At the LC-ωPBE level, GdBaO₆I [P312] shows a largest single-site spin moment (m_max) of 6.804 μ_B.